Simulation summary

At the rev-vdW-DF2 level, N(CH$_{3}$)$_{2}$* + N$_{2}$H$_{4}$* → HN(CH$_{3}$)$_{2}$* + NH$_{2}$NH* on W(110) shows a breaking N-H bond distance at the TS of 1.22 Å, a N-H bond length in the transition state (forming bond) of 1.38 Å, a magnitude of the imaginary frequency at the transition state in the rigid-slab approximation of 828 1/cm, a net Bader charge of the adsorbate at the transition state of -0.52 e and an E$_{ZPE}$(TS) − E$_{ZPE}$(IS) of -0.10 eV.
At the ωB97X-D3(BJ) level, gaseous SiCl2(NiPr2)⁺ (singlet, cation of: dichloro(diisopropylamido)silicon) shows an energy of zero-point vibrations of 5.507 eV.
According to HSE06-D3//r2SCAN+rVV10, Si(100)-(2×1) with one H on each dimer atom and adsorbed AlCl3 (adsorbed as the whole molecule, 0.85 per square nanometre) (remark: not checked against measurements; counts from the monomer, though the vapour can be largely dimers) has an adsorption energy (negative if bound) of -0.93 eV.
According to HSE06 ΔSCF on r2SCAN geometries, a W interstitial defect (W$_{\mathrm{i}}$) in wurtzite GaN [P6$_{3}$mc, No. 186] (charge +4, atom: N with 1 W at 1.78 Å and 3 Ga at 2.02 to 2.18 Å, 1.8 Å from the defect) (remark: such values missed their lab check) has a change in nitrogen 1s binding energy from its perfect-crystal value of 2.80 eV.
According to r2SCAN, a Zn atom (neighbours O at 1.84, 1.93, 1.97 and 2.12 Å; nearest metal In at 2.85 Å; 3.42 Å from the defect) at interstitial H (charge +1; as a hydroxyl; nearest metals In at 2.5 Å, In at 2.7 Å, In at 2.8 Å, Zn at 2.8 Å and In at 2.9 Å) in amorphous multicomponent oxide with In, Ga and Zn cations in a mole ratio of 2:1:2 (remark: such values missed their lab check; a learned potential made the glass; includes a lasting rearrangement of the glass; the sign means little, as η is near 1) has a ⁶⁷Zn quadrupole coupling constant (C_Q) of 27.4 MHz and an asymmetry η$_{Q}$ of the quadrupole coupling tensor of 0.94.
At the r2SCAN + transition-state theory with a kT/h prefactor level, an unsaturated bond on a Ga atom bonded to three N atoms, close to the interface of SiO$_{2}$ on the polar faces of GaN (0.7 Å into the GaN from interface 1, the Ga face, (0001), of GaN against SiO2, total charge 0, reaction: Ga-H → bare Ga + H on a nearby anion) (remark: one path at one site in one model; not checked against measurements) shows a log10(k$_{f}$/s⁻¹) with zero-point energy correction at 125 °C of -7.5 and a log10(k$_{f}$/s⁻¹) with zero-point energy correction at 400 °C of 1.0.
At the RPBE + harmonic transition-state theory on rescaled r2SCAN geometries and vibrations level, Br$_{\mathrm{i}}$ migration in Rh [Fm$\bar{3}$m, No. 225] (at 1 bar Br$_{2}$, assuming a dilute solution and no compound formation) (remark: not checked against measurements; the small cell strains the interstitial, raising its energy; the small cell strains the saddle, raising its energy) shows a base-10 logarithm of the permeability in atoms per meter per second at 100 °C of -91.5, a base-10 logarithm of the permeability in atoms per meter per second at 400 °C of -42.8 and a base-10 logarithm of the permeability in atoms per meter per second at 800 °C of -20.1.
At the r2SCAN level, a substitutional Ni impurity at the Mg site (NiMg) in MgO [Fm$\bar{3}$m, No. 225] (charge state +2) shows an on-site IFC of Ni (isotropic) of 29.4 eV/Å².
According to LAK on r2SCAN geometries, Si-doped InP (F-43m, 3.1×10²⁰ cm⁻³, 1.56% of In sites substituted) (ordered neutral dopants, r2SCAN+rVV10 lattice parameters of the pristine host, spin-orbit coupling neglected) (remark: the same calculation in HSE06 missed its lab check) has a calculated energy gap change of the dopant-free host with an equal number of excess electrons in a homogeneous neutralizing background of -0.003 eV.
At the PBE0-D3(BJ)//ωB97X-D3(BJ) level, electron-attachment-induced CO loss from gas-phase FeI(CO)$_{4}$ giving FeI(CO)$_{3}$⁻ (remark: not checked against measurements; the double hybrid and the other functionals disagree; a ground state's spin is unsure) shows a thermochemical onset at 0 K of -1.60 eV.
According to r2SCAN+rVV10, wurtzite-type AlN with scandium substituted on 33.3% of the cation sites ((0001) layer biaxially strained by 0%, one Al$_{32}$Sc$_{16}$N$_{48}$ quasirandom cell, no configurational averaging) has a mean Bader net atomic charge on aluminum of 2.49 e, a mean Bader net atomic charge on scandium of 1.88 e and a mean Bader net atomic charge on nitrogen of -2.29 e.
According to LAK on r2SCAN geometries, an O atom (bonded to 2 In, 1 Ga and 1 Zn; 3.91 Å from the defect) at interstitial H (charge -1; as a hydroxyl; nearest metals Ga at 2.5 Å, In at 2.6 Å, Zn at 2.8 Å, Zn at 2.9 Å and In at 3.1 Å) in non-crystalline InGaZnO$_{4}$ (remark: such values missed their lab check; a learned potential made the glass; it may ionize in a larger cell; metals trap two of the electrons, and in HSE06 such forms are almost never as stable as charge +1) has a C_Q(¹⁷O) of 2.51 MHz.
According to scalar-relativistic r2SCAN, an isolated system of one neutral manganese atom and one neutral palladium atom (for the lowest-energy unrestricted determinant found) has a S² expectation value at an internuclear distance of 2 Å of 8.89.
At the RPBE//rev-vdW-DF2 level, splitting of chemisorbed SiCl$_{2}$I into adsorbed SiClI and a chlorine adatom on Si-terminated MoSi$_{2}$(112) with the tetragonal structure (remark: the saddle has no imaginary mode on a rigid slab) shows a transition-state energy relative to the adsorbed reactant of 0.43 eV.
According to ωB97X-D3(BJ), the reactant complex of the gas-phase protolysis SiH3N(CH3)2 + HCOOH → SiH2(N(CH3)2)(OCHO) + H2 (S = 0) has an interatomic distance for the H-H bond made in the reaction of 3.17 Å and a H–H Mayer bond order (bond formed in the reaction) of 0.00.
At the HSE06 level, the N–O complex (NC–OC) in diamond (C) (most stable geometry for each charge state) shows a minimum principal component of the elastic dipole tensor, charge state -1, Fermi level at the valence band maximum (positive for expansion) of -8.2 eV, an intermediate principal value of the elastic dipole tensor (positive = expansive) for charge state -1, Fermi level at the VBM of 19.3 eV and a highest principal component of the elastic dipole tensor, P$_{max}$ (charge state -1, Fermi level at the valence band maximum, positive for expansion of the host) of 27.2 eV.
According to PBE0-D3(BJ)//ωB97X-D3(BJ), the gas-phase ion-pair formation e⁻ + IrCp(CO)(OH2) → IrCp(CO)⁻ + H2O⁺ + e⁻ (remark: not checked against measurements) has a thermochemical onset at 0 K of 11.64 eV.
At the RPBE//r2SCAN+rVV10 level, the reaction Ge2H6(g) → GeH3* + GeH3* (dissociative adsorption) at the two atoms of one dimer (bare Si and bare Si) on otherwise H-covered Si(001)-2×1, with one C atom in the nearest like top site that isn't bonded to the site (2.36 nm² cell) (remark: not checked against measurements) shows an E$_{ads}$ before reaction (negative = bound) of 0.06 eV and an energy of the product at the best site found, relative to the separated reactants of -1.88 eV.
According to B3LYP-D4/C-PCM, the Si-N bond-breaking step in wet etching of SiCN (modeled by the Si(CH$_{2}$SiH$_{3}$)(OH)$_{2}$-NHSiH$_{3}$ cluster) by liquid water (adduct-free direct route in pure H₂O, 3 explicit waters in addition to the reactants) (remark: this method missed its lab check; ωB97M-V's Si-N barriers are far below those from measured etch rates) has a ΔG at 25 °C from the lower to the upper of the two points defining the ωB97M-V barrier of 96.6 kJ mol⁻¹.
At the HSE06 level, Vac$_{\mathrm{Ti}}$-mediated W$_{\mathrm{Ti}}$ diffusion in anatase TiO$_{2}$ [I4$_{1}$/amd, No. 141] (path: the lowest for long-range travel along one line, charge -2) (remark: not checked against measurements) shows a lowest principal component of the activation elastic dipole tensor, transition state minus the orientation average of the ground state (positive if the crystal expands) of -7.3 eV, a ΔP$_{2}$ (ΔP$_{1}$ ≤ ΔP$_{2}$ ≤ ΔP$_{3}$), principal values of the saddle-point elastic dipole minus the orientation-averaged ground-state dipole, positive = expansive of -7.3 eV and a largest principal value of the saddle-point elastic dipole tensor relative to the orientationally averaged ground-state dipole tensor (positive for lattice expansion) of 12.2 eV.
At the HISS + transition-state theory with a kT/h prefactor level, an unsaturated bond on a Ga atom bonded to three N atoms, close to the interface of SiO$_{2}$ on the polar faces of Al$_{0.25}$Ga$_{0.75}$N (0.6 Å into the Al0.25Ga0.75N from interface 1, the metal face, (0001), of Al0.25Ga0.75N against SiO2, total charge 0, reaction: Ga• + H2 → Ga-H + H) (remark: one path at one site in one model; the H2 is bound to the site; the released atom ends up bonded, not free; not checked against measurements) shows a log10(k$_{f}$/s⁻¹) with zero-point energy correction at 125 °C of 1.0, a log10(k$_{f}$/s⁻¹) with zero-point energy correction at 400 °C of 6.1, a common logarithm of the zero-point-corrected back-reaction rate in s⁻¹ at 125 °C of 2.4 and a common logarithm of the zero-point-corrected back-reaction rate in s⁻¹ at 400 °C of 6.9.
According to ωB97M-V//ωB97X-D3(BJ), the gas-phase dissociation GeH2(OMe)⁺ → GeH(OMe) + H⁺ (remark: not checked against measurements) has a D(0 K) of 7.89 eV.
According to r2SCAN, N on O's site in amorphous In-Zn oxide (In:Zn = 1:1) (at an O site originally bonded to Zn at 1.93 Å, In at 2.11 Å, In at 2.13 Å, In at 2.62 Å) (remark: a learned potential made the glass; not checked against measurements, and a related check on crystals missed; a single hole may be bound too weakly; one site in one model) has a transition level ε(+/0) measured down from the CBM of 0.59 eV, a transition level ε(0/−) measured down from the CBM of 0.29 eV, a transition level ε(+/0) measured from the VBM of 0.20 eV and a transition level ε(0/−) measured from the VBM of 0.50 eV.
According to HSE06 on r2SCAN geometries, a Ga atom (neighbours O at 1.80, 1.81 and 1.84 Å; nearest metal Zn at 3.02 Å; 2.02 Å from the defect) at an O vacancy (charge +1; the missing O was bonded to 1 In, 1 Ga and 2 Zn; nearest metals Ga at 2.0 Å, Zn at 2.1 Å, Zn at 2.3 Å, In at 2.6 Å and Ga at 3.3 Å) in amorphous multicomponent oxide with In, Ga and Zn cations in a mole ratio of 3:1:2 (remark: a learned potential made the glass; this form is never the stable one in HSE06) has a s-orbital spin population in the atom's PAW sphere of 0.029 electrons, a p-electron spin moment of the atom within its PAW sphere of 0.048 electrons and an atomic d spin population ρ$_{d}$ within the PAW radius of 0.012 electrons.
At the r2SCAN ΔSCF on r2SCAN+rVV10 geometries level, a P atom (bonded to 3 H, and to Ti of the surface) of intact adsorbed PH3 on clean TiN(100) surface (adsorbed at a surface density of 0.86 × 10¹⁴ per cm²) (remark: not checked against measurements) shows a work-function-corrected P 2p3/2 binding energy shift vs. P with 3 bonded H neighbours in PH$_{3}$ vapour (Φ of the adsorbate-free surface added) of -2.51 eV, a P 2p3/2 binding-energy shift excluding final-state relaxation, with the pre-adsorption surface work function added (reference: P bonded to 3 H in gas-phase PH$_{3}$) of 0.70 eV and a screening contribution to the P 2p3/2 binding energy shift with respect to P bound to 3 H in gaseous PH$_{3}$, with the work function of the adsorbate-free surface added of -3.21 eV.
According to ωB97M-V//ωB97X-D3(BJ), the gas-phase dissociative ionization e⁻ + Ru(CO)4(PF3) → Ru(CO)4⁺ + PF3 + 2 e⁻ (remark: not checked against measurements; far from the other functionals) has a thermochemical onset at 0 K of 8.61 eV.
At the r2SCAN level, the B–vacancy complex (BSi–VO) in α-quartz SiO$_{2}$ (charge +1, C1 symmetry, local vibrational mode: the highest of 4, mainly a stretch of O-B) shows a KE(defect B)/KE(mode) of 0.50, a mode kinetic energy fraction on O at 1.36 Å from the defect's B of 0.36, a mode kinetic energy fraction on O at 1.37 Å from the defect's B of 0.03 and an angle between the c axis and the displacement of the defect B atom of 49 degrees.
According to PBEsol ΔSCF on HSE06 geometries, an O atom (bonded to 4 Al at 1.77 to 2.11 Å; 4.1 Å from the defect's centre; 4.5 Å into the amorphous Al2O3 from the interface) at an O vacancy (charge +2; 0.4 Å into the amorphous Al2O3 from the interface) in a stack of Al$_{2}$O$_{3}$ on InGaZnO$_{4}$ (both amorphous) (remark: atoms' shifts narrowly missed their lab check; one small model of the interface; includes a wider rearrangement of the stack; atoms move off their sites; the band offset between the layers probably has the wrong sign) has an O 1s CLS vs. mean BE inside defect-free a-InGaZnO$_{4}$ of 1.30 eV, an initial-state component of the O 1s binding-energy shift, referenced to the average peak position inside the pristine a-InGaZnO$_{4}$ of -0.01 eV and an O 1s CLS, screening part (ref. mean line inside defect-free a-InGaZnO$_{4}$) of 1.31 eV.
At the ωB97X-D3(BJ) level, the reactant complex of the gas-phase insertion NbI5 + SiH2 → Nb(SiH2I)I4 (singlet) shows an interatomic distance R(Nb-I) for the bond cleaved during the reaction of 2.83 Å, a bond order (Mayer) of the Nb–I bond broken on going from reactants to products of 0.74, a Nb-Si bond distance (bond that forms during the reaction) of 3.23 Å, a Mayer bond order of the Nb–Si bond formed in the reaction of 0.31, a Si-I bond distance (bond that forms during the reaction) of 2.59 Å and a Mayer bond order of the Si–I bond formed in the reaction of 0.77.
At the r2SCAN level, the •C≡Si3 defect near the interface of SiO$_{2}$ on polar-face 4H-SiC in model 4 (0.8 Å into the 4H-SiC from interface 2, the C face, (000-1), of 4H-SiC against SiO2, total charge 0, reaction: C• + H2 → C-H + H) (remark: one path at one site in one model; the reactants have a lower arrangement; the same calculation in HSE06 missed its lab check) shows an energy of the initial state with respect to the neutral dangling bond plus free H$_{2}$ of 0.88 eV.
At the rev-vdW-DF2//r2SCAN+rVV10 level, the etch step *AlI + *I → AlI2(g) (the Al is an adatom, and takes I from the terrace) on Al(111) with a terrace I coverage of 3.6 nm⁻² (lateral cell area of 1.10 nm²) (remark: not checked against measurements; another form of the site takes a further ligand with no barrier; other bonds change too; the open-shell product is less sure; the saddle may be that of another motion) shows an effective activation energy E$_{a}$,eff (largest uphill climb from any state to a later one, desorption included) of 2.46 eV.
According to CCSD(T)//ωB97X-D3(BJ), the OsCl$_{2}$ + Cl⁺ + 2e⁻ channel in the electron ionization of gas-phase OsCl$_{3}$ (remark: not checked against measurements) has a thermochemical onset at 0 K of 15.88 eV.